formula  space group  case  theory  remark  result
otherwise clean Al0.5Ga0.5As(110)  -  reaction CH3* + H* → CH4(g) (recombinative desorption) at two bonded surface atoms (Ga-CH3 and As-H), 1.36 nm² cell  rev-vdW-DF2//r2SCAN+rVV10  r2SCAN+rVV10 missed its lab check on barriers; a higher saddle may lie on the way; one random arrangement of the alloy  activation barrier 1.44 eV; reverse barrier (from the adsorbed products) 1.88 eV
wurtzite AlN co-doped with Ca (16.7% of cation sites) and Si (16.7% of cation sites)  -  fully relaxed Al₃₂Ca₈Si₈N₄₈ supercell, one special quasi-random structure  r2SCAN+rVV10  -  mean Born effective charge of Al (perpendicular to c) 2.59 e; mean Born effective charge of Al (along c) 2.70 e; mean Born effective charge of Ca (perpendicular to c) 2.19 e; mean Born effective charge of Ca (along c) 2.21 e; mean Born effective charge of Si (perpendicular to c) 3.10 e; mean Born effective charge of Si (along c) 3.16 e
gaseous Ru(cod)  -  name: (1,5-cyclooctadiene)ruthenium  ωB97M-V//ωB97X-D3(BJ)  -  Ru 4d share of the orbital emptied by vertical ionization 93 %; root-mean-square radius of the orbital emptied by vertical ionization 1.2 Å
Cu  #225  hafnium on a copper site at a coherent twin boundary (CTB) on (111)  RPBE on r2SCAN geometries  not checked against measurements  segregation energy (on the site nearest the fault plane, negative if bound) 0.003 eV; segregation energy (on the lowest site near the fault, negative if bound) -0.019 eV
reaction star-C4* → CCC* + C* on Al/Ni-terminated NiAl(110)  -  star-C4: three bare carbon atoms around a fourth  r2SCAN+rVV10//rev-vdW-DF2  the same calculation in rev-vdW-DF2 missed its lab check  activation barrier from the adsorbed reactant 0.73 eV
cubic AlAs  -  Pdᵢ  DD-RSH-CAM  a lower state may be missing; a further charge may be stable; this method missed its lab check  highest stable charge 1 e; lowest stable charge 0.00 e
lone Ru adatom on the Cr-alloyed Co(0001) surface, with Cr in 25% of top-layer sites  -  -  RPBE  functionals disagree on its spin; the added element's arrangement is assumed  distance to the nearest Cr atom (at its lowest site) 2.13 Å; height above the clean surface's outermost atom (at its lowest site) 1.59 Å; Bader charge (at its lowest site) -0.26 e; magnitude of its Hirshfeld spin moment (at its lowest site) 0.93 μB
N(CH₃)₂/Ru(0001) adsorption system  -  -  rev-vdW-DF2  this method missed its lab check  formation energy (against CH4(g), NH3(g) and H2(g)) 0.88 eV
As₂Se₃  #12  Ge(As), 4i site, CN = 6 (Se), mean d = 2.68 Å  r2SCAN+rVV10 with HSE06 band edges  a charge may not be stable; this method missed its lab check on levels  zero phonon line (electron capture at charge 0) 0.56 eV; relaxation energy (electron capture at charge 0) 0.20 eV; mean phonon energy (electron capture at charge 0) 20 meV; lower bound on the Huang Rhys factor (electron capture at charge 0) 9.8; classical barrier to nonradiative capture (electron capture at charge 0) 0.17 eV; emission width at 300 K (electron capture at charge 0) 0.24 eV
solid Zr(C6H10NO2)2(OtBu)2 (C6H10NO2 has SMILES CC([O-])=CC(=O)N(C)C)  -  molecular crystal, sp. gr. C2/c, Z(primitive) = 2, assumed isotypic with the Ti analogue  rev-vdW-DF2  this method missed its lab check on differences between like compounds; this functional's sublimation energies depend on the pseudopotentials  static sublimation energy (no vibrations) 156.0 kJ/mol; sublimation enthalpy at 298 K 150.9 kJ/mol; energy to separate the crystal into unrelaxed molecules 165.8 kJ/mol; energy change of a free molecule on relaxing from its shape in the crystal -9.8 kJ/mol
reaction RhCp(CO)2* + O* → Rh(cyclo[CCHCHCHCH])(CO)2* + OH* on Rh(211)  -  -  harmonic transition-state theory on r2SCAN+rVV10//rev-vdW-DF2  the same calculation in rev-vdW-DF2 missed its lab check on barriers; the barrier may be far too high, as the path may not begin at the reactant's lowest pose; the slab's lower magnetic state isn't used  log10 of the backward rate constant in s⁻¹ (300 °C, per site at unit coverages) 0.1
the reaction Al(CH3CH(CH2)CH3)3F* + TiF3* → Al(CH3CH(CH2)CH3)2F* + Ti(CH3CH(CH2)CH3)F3* on Al-terminated γ-TiAl(110)  -  -  optB88-vdW//rev-vdW-DF2  the same calculation in rev-vdW-DF2 missed its lab check  activation barrier from the separately adsorbed reactants 0.34 eV